Computed values

1. GeTe3 [C2/m]: r2SCAN+rVV10 mass density 6.52 g/cc, decomposition energy ΔE_d (compound minus competing phases) 71 meV per atom, cohesive energy (E_coh) 2.84 eV per atom, density of states at the Fermi level 0.44 per eV per atom
2. orthorhombic Ba2ScInO5 [Ima2, #46]: r²SCAN mass density 5.74 g/cc, decomposition energy ΔE_d (compound minus competing phases) 10 meV per atom, cohesive energy (E_coh) 5.62 eV per atom
3. orthorhombic Zr2AlGe [Amm2, #38]: LDA mass density 6.39 g/cc, density of states at the Fermi level 0.47 per eV per atom
4. monoclinic Cs2CaBr6 [P2/m, #10]: r2SCAN+rVV10 mass density 3.62 g/cc, cohesive energy (E_coh) 3.11 eV per atom
5. tetragonal NaMgSb [P4/nmm, #129]: r2SCAN+rVV10 mass density 3.46 g/cc, decomposition energy ΔE_d (compound minus competing phases) -121 meV per atom, cohesive energy (E_coh) 2.56 eV per atom
6. rhombohedral TlTmS2 [R-3m, #166]: r²SCAN mass density 7.16 g/cc, decomposition energy ΔE_d (compound minus competing phases) -37 meV per atom
7. hexagonal ScAlO3 [P63cm, #185]: r²SCAN mass density 3.89 g/cc, cohesive energy (E_coh) 6.80 eV per atom; vs experiment: ScAlO3 (perovskite, Pnma): density 4.28 g/cm³
8. tetragonal Cs2Pt5GaP2 [I4/mmm, #139], spin polarisation off: r2SCAN+rVV10 mass density 9.10 g/cc, cohesive energy (E_coh) 4.83 eV per atom, density of states at the Fermi level 0.266 per eV per atom
9. tetragonal BaPtIn [P4/nmm, #129]: r²SCAN mass density 8.85 g/cc, decomposition energy ΔE_d (compound minus competing phases) 58 meV per atom, cohesive energy (E_coh) 4.13 eV per atom, density of states at the Fermi level 0.47 per eV per atom
10. cubic Lu2MgOs [Fm-3m, #225]: r2SCAN+rVV10 mass density 11.61 g/cc, decomposition energy ΔE_d (compound minus competing phases) 23 meV per atom, cohesive energy (E_coh) 5.12 eV per atom, density of states at the Fermi level 0.54 per eV per atom
11. hexagonal delafossite YCuO2: r²SCAN mass density 5.00 g/cc, decomposition energy ΔE_d (compound minus competing phases) 20 meV per atom, cohesive energy (E_coh) 6.02 eV per atom
12. K4Y3Cu3S8 [C2/m]: r²SCAN mass density 3.41 g/cc, decomposition energy ΔE_d (compound minus competing phases) 17 meV per atom, cohesive energy (E_coh) 4.48 eV per atom